LAK on r²SCAN geometries predicts that an O vacancy holding one H (charge 0; as H on metal; the missing O was bonded to 1 Ga and 3 Zn; nearest metals Zn at 1.8 Å, Ga at 1.8 Å, Zn at 2.9 Å, Zn at 3.4 Å and Zn at 3.4 Å) in non-crystalline In–Ga–Zn oxide with [In]:[Ga]:[Zn] = 1:1:2 (remark: not checked against measurements; a learned potential made the glass; this form is never the stable one in HSE06) has an rms EPR linewidth ΔB_rms (whole pattern, In, Ga and H hyperfine structure) of 37.4 mT, a second-moment width √M_2 of the full In, Ga and H ESR hyperfine envelope omitting the nucleus with the largest share of M_2 of 6.2 mT and a normalized participation ratio of the spin density (~160-atom cell) of 0.048.

PBEsol on r²SCAN geometries gives vacancy-assisted Ag migration in ditungsten carbide (W2C) in P-31m (at a W lattice site with a paired W vacancy, rich limits bounded by the pure elements or by spontaneously forming vacancies, no competing compounds included) (remark: the same calculation in r2SCAN missed its lab check; diffusion in real samples may be far faster) an activation energy for diffusion including vacancy formation in the tungsten-rich limit of 4.73 eV and an activation energy for diffusion including vacancy formation in the carbon-rich limit of 4.63 eV.

RPBE//r²SCAN+rVV10 gives the etch step (*N)2(*NH)Si(NH2) + HF(g) + NH3(g) → (*N)2SiF(NH2)···*NH2 + NH3(g) (HF adding across the Si-N back bond (to *NH), with NH3 as the proton's relay) on β-Si3N4(0001) with 6.0 NH2 and 6.0 NH per nm² (1.50 nm² cell) (remark: not checked against measurements) a joint adsorption energy of both molecules prior to reaction, with negative values for bound states of -0.63 eV, an overall reaction energy, separated reactants to separated products of 0.87 eV, a ΔE from separated reactants to adsorbed products, prior to desorption of 0.83 eV and a product desorption energy of 0.03 eV.

r²SCAN+rVV10 on rescaled rev-vdW-DF2 geometries predicts that migration of atomic hydrogen into the Ir(211) stepped surface (weakest-bound atom of a 9.6 atoms/nm² H adlayer (7 per supercell), from its preferred adsorption site to its preferred subsurface site in the top 2.15 Å, others still adsorbed) (remark: not checked against measurements) has an overall energy barrier without zero-point correction of 1.46 eV.

scalar-relativistic CCSD(T) predicts that the beryllium–gallium neutral-atom pair in isolation (lowest state found, referenced to the free atoms) (remark: not checked against measurements) has an interaction energy at a separation of 0.8 Å of 59.78 eV, an interaction energy at a separation of 0.9 Å of 39.15 eV, an interaction energy at a separation of 1 Å of 26.63 eV, an interaction energy at a separation of 1.1 Å of 18.48 eV, an interaction energy at a separation of 1.2 Å of 12.88 eV and an interaction energy at a separation of 1.3 Å of 8.925 eV.

r²SCAN ΔSCF on r²SCAN+rVV10 geometries gives a surface Si atom (bonded to H and 3 Si; 0.2 Å below the adsorbate-free surface's top heavy atom) beside reacted GeH4 (split into GeH3 (on Si) and H (on Si)) on bare (100)-oriented silicon surface with asymmetric dimers in a primitive (2×2) pattern (adsorbed at a surface density of 0.85 × 10¹⁴ per cm²) (remark: its lab check passed, but had no case like this; other products may be lower) a Si 2p3/2 BE (vs. E_vac of the adsorbate-free surface, one-point calibration to experiment) of 104.18 eV, a Si 2p3/2 CLS relative to the substrate component of -0.07 eV, a Si 2p3/2 XPS shift due to initial-state effects, measured from the substrate's own peak of -0.24 eV and a final-state relaxation term in BE(Si 2p3/2) − BE(substrate Si 2p3/2) of 0.17 eV.

PBE0-D3(BJ)//ωB97X-D3(BJ) gives the gas-phase dissociation Ta(NtBu)H → TaH + NtBu (remark: not checked against measurements; a ground state's spin is unsure; lacks the spin-orbit correction) a bond dissociation energy D_0 of 6.23 eV.

LDA gives polar orthorhombic (Pca21) Hf0.5Zr0.5O2 with Sc on 6.25% of the cation sites and compensating vacancies on 1.56% of the O sites ((111) film at +2% biaxial strain, one quasi-random Hf15Zr15Sc2O63 cell, single domain, axis 1 the long one and 3 along the polarization as counted from fluorite) (remark: not checked against measurements) an e33 of -1.20 C/m2, an e31 of -1.47 C/m2, an e32 of -1.53 C/m2, an e15 of -0.19 C/m2 and an e24 of 0.83 C/m2.